Simulation summary

r2SCAN meta-GGA run on (1 1 1)-oriented Ru3 Ta1 surface (Pm-3m, no. 221) finished: vacuum work function = 4.72 eV
r2SCAN meta-GGA run on (0 0 1)-oriented Ni1 Pd2 Sr5 Zn2 surface (Pnma, no. 62), no spin finished: vacuum work function = 2.65 eV